Computed values

With ωB97M-V//r2SCAN+rVV10, we obtain for TiF4 adsorbed on α-cristobalite SiO2(101) with 2.4 OSiMe3 and 2.4 OH per nm² (coverage 0.61 per nm², intact) (remark: not checked against measurements; distant slab atoms move, so it may depend on the cell's size; one of several forms of this termination) an adsorption energy (negative if bound) of -0.81 eV.

With CCSD(T)-corrected RPA+rSE//r2SCAN+rVV10, we obtain for GaMe3 adsorbed on Si(100)-(2×1), with one Cl on each dimer atom (associative (non-dissociative) adsorption at 0.85 nm⁻²) (remark: not checked against measurements; at best metastable, as a reacted form is lower in r2SCAN+rVV10) an adsorption energy (negative if bound) of -0.36 eV.

Calculations on TiCl4 adsorbed on amorphous HfO2 with 6.7 OH per nm² (coverage 0.84 per nm², intact) with HSE06-D3//r2SCAN+rVV10 (remark: not checked against measurements; one small patch, and a learned potential made the glass; a bond of the surface opens) yield an adsorption energy (negative if bound) of -2.45 eV.